r²SCAN run on wurtzite-stannite Cu₂MnSiSe₄, (010) slab, terminated by 2 Se, with 2 Cu beneath finished: Δz of surface Se (positive away from the slab center) = 0.08 Å
r2SCAN+rVV10 with HSE06 band edges run on CuAlTe₂ (No. 122), N_Te finished: ε(0/−) − E_v = 0.06 eV, E_c − ε(0/−) = 2.21 eV
r²SCAN run on Sc₆Pd₇Al₁₆ (No. 225), (111) slab, terminated by 3 Sc, with 3 Al beneath finished: E_vac − E_F = 3.58 eV
r2SCAN with HSE06 band edges run on K2MgH4 (I4/mmm), K on Mg's site (remark: further charges may be stable) finished: ε(+/−) − E_v = 1.84 eV, E_c − ε(+/−) = 2.67 eV
r2SCAN+rVV10 with HSE06 band edges run on ordered GaSb₀.₇₅As₀.₂₅ (No. 215), V_As (remark: further charges may be stable) finished: ZPL energy for hole capture by the 0 charge state = 0.29 eV, Franck–Condon relaxation energy on hole trapping by the 0 charge state = 0.46 eV, average phonon energy ⟨ħω⟩ for hole trapping at a defect of charge 0 = 8 meV, Huang–Rhys factor S (lower bound, hole capture, q = 0) = 56.6, classical activation barrier to radiationless hole capture at a centre of charge 0 = 0.02 eV
r2SCAN with HSE06 band edges run on BaAl₄O₇ (No. 62), Mg_Al, 8d site (0.16, 0.0, 0.8) (remark: further charges may be stable) finished: zero-phonon energy for electron capture at a centre of charge 0 = 4.17 eV, lattice relaxation energy for electron capture by the 0 charge state = 1.63 eV, mean phonon energy E_ph for capture of an electron by the 0 charge state = 57 meV, configuration-coordinate crossing-point barrier for electron capture by the 0 charge state = 0.99 eV, vertical emission energy for radiative electron capture by the 0 state = 2.54 eV, free-to-bound emission linewidth at 300 K (electron capture in charge state 0) = 0.80 eV
r²SCAN run on Ba₂Mg₀.₅Zn₀.₅TeO₆ (No. 225), randomly mixed alloy finished: mixing enthalpy = -0.3 meV atom⁻¹, regular-solution coefficient of the mixing energy = -0.011 eV per shared site, D_calc = 6.68 g/cm³, excess volume over the linear Vegard interpolation between end members = 0.0 %
HSE run on MnCrF₄ (No. 14), (100) slab, F-terminated, with Mn beneath, from the bulk band edges finished: ionization potential (IP) = 5.50 eV
r2SCAN+U run on II-Ni₄Nb₂O₉, (001) slab, terminated by half a plane of Ni, with O, O, O, Nb, Ni, 3 O, Ni, Nb, O, O, O and 2 Ni beneath finished: specific surface energy = 1.45 J m-2
HSE run on 4H-SiC (No. 186), pair made of a Mg substitutional on Si and a vanadium substitutional on Si finished: total spin moment for q = +1 = 2 μB, total spin moment for q = 0 = 1 μB, total spin moment for q = -1 = 0 μB, total spin moment for q = -2 = 1 μB
r²SCAN run on La₂Mn₂O₃Se₂ (No. 139), (001) slab, terminated by half a plane of Se, with Mn₂O beneath, from the bulk band edges finished: electron affinity (EA) = 4.14 eV
HSE run on KHTeOF₄ (No. 4), (001) slab, O-terminated, with HF beneath, from the bulk band edges finished: electron affinity (EA) = 1.57 eV
r²SCAN run on Ba₄YSbO₈ (No. 65), (010) slab, O-terminated, with Ba₂O beneath, from the bulk band edges finished: ionization potential (IP) = 3.85 eV
r2SCAN with HSE06 band edges run on Ag₃BiO₃ (No. 80), V_Bi, Wyckoff site 8b, x = 0.1, y = 0.78, z = 0.63, at equilibrium with the host's decomposition phases finished: formation energy in the +1 charge state with the Fermi level at the valence band maximum = 1.48 eV, formation energy in the -1 charge state with the Fermi level at the valence band maximum = 2.86 eV, formation energy in the -3 charge state with the Fermi level at the valence band maximum = 5.69 eV
r2SCAN+rVV10 run on ordered CuIn₀.₅Ga₀.₅Te₂ (No. 82), (110) slab, CuInTe₂-terminated, with Te beneath, from the bulk band edges finished: electron affinity (EA) = 4.13 eV
r2SCAN+rVV10 with HSE06 band edges run on Ag₄Hg₃Sn₂Se₉ (No. 1), V_Se, 1a site at x = -0.04, y = 0.34, z = 0.41, growth conditions giving the lowest defect formation energy (remark: further charges may be stable) finished: formation energy with the Fermi level at midgap = 0.21 eV